Calculated properties

Within GW (G0W0 from r²SCAN), Be2O(NO3)2 (space group Pa-3) is found to have a calculated band-gap energy of 4.96 eV.
Within HSE06, Mo4Sb2Te11 (space group R3, no. 146) is found to have a calculated band-gap energy of 1.10 eV.